Computed values

Compound & Symmetry & Case & Functional & Average volume per atom [Å3/atom] \\
\hline
Mo$_2$SSe$_2$Te & R3m & biaxial ε$_∥$ = -1.2%, (0001) plane & rVV10 & 21 \\
BaCaMg$_6$La$_4$ & I4/mmm & - & r2SCAN & 33 \\
hexagonal Sb$_2$Te & - & -1.6% [1$\bar{1}$00] uniaxial strain & vdW-DF & 37 \\
Sr$_2$SbBr & P4/mmm & - & AM05 & 35 \\
ZrCu$_2$Sn & P6$_3$/mmc & - & MACE-MPA-0 (machine-learned potential) & 17 \\
LaAgTe$_2$ & P2$_1$2$_1$2$_1$ & - & N12 & 32 \\
Ru$_2$AlSi & Fm$\bar{3}$m & -0.5% [110] uniaxial strain & r2SCAN & 13 \\
Au2CdHfSe2Te2 & Fmm2 & - & MACE-MPA-0 (machine-learned potential) & 31 \\
LiZrIrGe & F$\bar{4}$3m & - & WC & 15 \\
RuAgGaAl & F$\bar{4}$3m & - & r2SCAN+D3(BJ)-ATM & 14 \\
PdCu2Sn2 & P-6m2 & - & HSE06 & 18 \\
L21 MnIr$_2$Ga & - & - & HSE06 & 14 \\